First-principles data

| compound | symmetry | system | functional | remark | result |
|---|---|---|---|---|---|
| wurtzite-structure ZnO with 25% of its cation sites occupied by Ca | - | (0001) film, ε_xx = ε_yy = +3%, single SQS cell (Zn36Ca12O48) | DFT-LDA | not checked against measurements | longitudinal wave velocity along the c axis at constant electric displacement 5.78 km/s |
| amorphous 2:3:1 indium-gallium-zinc oxide | - | In atom (bonded to 6 O; 3.12 Å from the defect) at an O vacancy with one H 6.0 Å away (charge -1; as H on metal; the missing O was bonded to 1 In and 2 Ga; the metals nearest to the vacant site are In at 2.0 Å, Zn at 2.3 Å, Ga at 2.5 Å, Ga at 3.0 Å and In at 3.1 Å) | LAK on r2SCAN geometries | such values missed their lab check, which had only other elements; a learned potential made the glass; it may ionize in a larger cell; metals trap two of the electrons, and in HSE06 such forms are almost never as stable as charge +1 | ¹¹⁵In quadrupolar coupling constant C_Q 222 MHz |
| Mo3Si (trimolybdenum silicide) | No. 223 | Ti diffusion via vacancies, substitutional on the Mo site, paired with V_Mo | optB86b-vdW on r2SCAN geometries | the same calculation in r2SCAN missed its lab check | diffusion activation energy at constant vacancy concentration 3.06 eV |
| amorphous In-Ga mixed oxide with a molar In-to-Ga ratio of 1:2 | - | Ga atom (with a share of the trapped electrons; neighbours O at 1.88, 1.88 and 1.89 Å; nearest metal In at 2.61 Å; 3.06 Å from the defect) at interstitial H (charge -1; as a hydroxyl; nearest metals Ga at 2.3 Å, In at 2.5 Å, In at 2.5 Å, In at 2.8 Å and Ga at 3.1 Å) | r²SCAN | such values missed their lab check; a learned potential made the glass; metals trap two of the electrons, and in HSE06 such forms are almost never as stable as charge +1; includes a lasting rearrangement of the glass | ⁷¹Ga quadrupole coupling constant (C_Q) 27.9 MHz; EFG tensor asymmetry 0.35 |
| amorphous Ga2O3 | - | O atom (bonded to 3 Ga; 3.98 Å from the defect) at an O vacancy (charge +2; the missing O was bonded to 3 Ga; nearest metals Ga at 2.3 Å, Ga at 2.3 Å, Ga at 2.5 Å, Ga at 3.1 Å and Ga at 3.1 Å) | r²SCAN | such values missed their lab check; a learned potential made the glass | oxygen-17 quadrupolar coupling C_Q 4.26 MHz; EFG tensor asymmetry 0.68 |
| C on O's site with added H near the interface of amorphous HfO2 on amorphous InGa3Zn2O8 | - | 1.9 Å into the amorphous InGa3Zn2O8 from interface 1 | r²SCAN | one site in one model; includes a wider rearrangement of the stack; the passivant doesn't stay bonded at the defect; not checked against measurements | energy released on binding a free H atom, with the defect in charge state +4 both before and after 1.01 eV; energy released on binding a free H atom, with the defect in charge state +2 both before and after 1.07 eV |
| wurtzite GaN | P63mc | Cd on Ga's site next to Fe on Ga's site, charge 0, spin 2, about C1 symmetry, nucleus: Cd with 4 N at 2.16 to 2.24 Å, part of the defect, 3.2 Å from the atom with the most spin | r2SCAN on HSE06 geometries | - | integrated spin magnetization in the atom's Voronoi volume -0.004 electrons |
| ZnTe (F-43m) with P on 1.56% of the Te sites (2.8×10²⁰ cm⁻³) | - | periodic array of neutral dopants, at the undoped r2SCAN+rVV10 lattice, no spin-orbit coupling | r²SCAN | not checked against measurements | depth of the Fermi level below the VBM 0.099 eV; Fermi level position below the conduction band minimum 1.939 eV |
| AlN (aluminium nitride) | - | B–N defect pair (B_Al–N_i), Cs geometry, charge q = +1 | RPBE at r2SCAN's lattice | the ground state's spin is unsure | nitrogen–nitrogen bond distance in the defect centre 1.285 Å; average distance between the defect B atom and 4 neighboring N atoms 1.616 Å |
| Pb2ZrTiO6 | R3m | Bi on Zr's site | HSE | this charge state isn't settled | nearest-neighbour distance d_NN of Bi (neighbour: O), charge +1 2.03 Å; displacement of Bi from the lattice site in charge state +1 0.11 Å; nearest-neighbour distance d_NN of Bi (neighbour: O), charge -1 2.19 Å; displacement of Bi from the lattice site in charge state -1 0.07 Å |
| CO2 adsorbed on the ZrAl3(110) surface, D0₂₃ structure, Al-terminated | - | - | optB88-vdW//rev-vdW-DF2 | the same calculation in rev-vdW-DF2 missed its lab check | E_ads (negative if bound) -1.07 eV; E_form (ref. H2O(g), CH4(g), H2(g)) 0.80 eV |
| amorphous 4:1:1 indium-gallium-zinc oxide | - | In atom (neighbours O at 2.08, 2.12, 2.15, 2.17, 2.35 and 2.39 Å; nearest metal In at 3.07 Å), quenched structure 5, no defects | r²SCAN | not checked against measurements; a learned potential made the glass | initial-state In 1s core-level binding energy shift relative to the In average in the defect-free film -0.14 eV |
| aqueous conversion of [Ge(C2H5NO2)(OH)(H2O)]⁺ (trigonal pyramidal, singlet, ligand bound by 1 carboxyl O, protonated at amine N) to [Ge(C2H4NO2)(H2O)]⁺ (trigonal pyramidal, singlet, ligand bound by 1 amine N and 1 carboxyl O) | - | balanced by liquid water; ligand, in any protonation state: glycinate | ωB97M-V/SMD//B3LYP-D4 with no outer waters | not checked against measurements | standard Gibbs free energy change at 25 °C 3.0 kJ/mol |
| GaP (gallium monophosphide) | - | Ru-for-Ga substitution (Ru_Ga), 1×10²⁰ cm⁻³ of defects in the +1 charge state, neglecting phonon-carrier scattering | PBEsol (partly with r2SCAN force constants) + T-matrix and Boltzmann transport | the same calculation in r2SCAN missed its lab check on dopants that give free carriers; from a small supercell, whose images affect the defect strongly | lattice thermal conductivity at room temperature with defect scattering from the mass difference only 69.9 W/mK |
| S on As's site in free-standing monolayer arsenene (buckled honeycomb) | - | - | HSE | such sites, shapes and spins missed their lab check | net spin polarization N_↑ − N_↓ in the -1 charge state 0.0 μ_B; d_min(S–As) in charge state -1 2.27 Å; Bader partial charge on the S atom, cell charge -1 -0.63 e |
| the gas-phase ligand exchange PtH2(MeCp)(CH3) + AlH3 → PtH3(MeCp) + AlH2(CH3) | - | - | ωB97X-D3(BJ) | - | bond length r(Pt–C) (reactant 1, reacting bond) 2.06 Å; Pt–C Mayer bond order in the first reactant (reacting bond) 0.91; net charge on the Pt atom in reactant 1 by Hirshfeld partitioning 0.34 e; bond distance d(Al–H) (reactant 2, reacting bond) 1.59 Å; BO_Mayer(Al–H) of the reacting bond in reactant 2 0.95; Hirshfeld (stockholder) charge of aluminum in the second reactant 0.49 e |